Computed values

Pd5Ag4Zn (P4/mmm) was studied in r²SCAN, where its average interband dielectric loss factor ε″ over the 800–2500 nm band equals 16.
Within r²SCAN, Hf4ZnC2N (R-3m) is found to have an average interband dielectric loss factor ε″ over the 800–2500 nm band of 28.
Within r²SCAN, BaPdTlPb (Cmc2_1) is found to have an average interband dielectric loss factor ε″ over the 800–2500 nm band of 28.
Within r²SCAN, KRu4O8 (I4/m) is found to have an average interband dielectric loss factor ε″ over the 800–2500 nm band of 8.6.
Within r²SCAN, Zr2PtGe2 (P4/mbm) is found to have an average interband dielectric loss factor ε″ over the 800–2500 nm band of 32.
SrIrIn3Ga (Pmma) was studied in r²SCAN, where its average interband dielectric loss factor ε″ over the 800–2500 nm band equals 25.
Within r²SCAN, Hf11Ga10 (I4/mmm) is found to have an average interband dielectric loss factor ε″ over the 800–2500 nm band of 38.
NbCuGa (Amm2) was studied in r²SCAN, where its average interband dielectric loss factor ε″ over the 800–2500 nm band equals 47.
Sc2RuGe2 (C2/m) was studied in r²SCAN, where its average interband dielectric loss factor ε″ over the 800–2500 nm band equals 29.
Fe4Si (I4/m) was studied in r²SCAN, where its average interband dielectric loss factor ε″ over the 800–2500 nm band equals 32.
Ba6AsSe2Cl3 (C2/m) was studied in r2SCAN+rVV10, where its average interband dielectric loss factor ε″ over the 800–2500 nm band equals 0.23.
Rh3Pt5 (P4/mmm) was studied in r²SCAN, where its average interband dielectric loss factor ε″ over the 800–2500 nm band equals 85.
Within r²SCAN, La2PtAl3 (P6_3/mmc) is found to have an average interband dielectric loss factor ε″ over the 800–2500 nm band of 37.
Sc6CSe5 (C2/m) was studied in r²SCAN, where its average interband dielectric loss factor ε″ over the 800–2500 nm band equals 12.
BaLaPd4Sn2 (P-6m2) was studied in r²SCAN, where its average interband dielectric loss factor ε″ over the 800–2500 nm band equals 15.
Within r²SCAN, ZrIr3B2 (P6/mmm) is found to have an average interband dielectric loss factor ε″ over the 800–2500 nm band of 27.